Simulation summary

* wurtzite ZnO with Na on 25% of the cation sites and In on 25% of the cation sites, stress-free, one quasi-random Zn24Na12In12O48 cell: HSE06 (remark: not checked against measurements) static permittivity perpendicular to c (at fixed strain) 9.43, static permittivity along c (at fixed strain) 11.11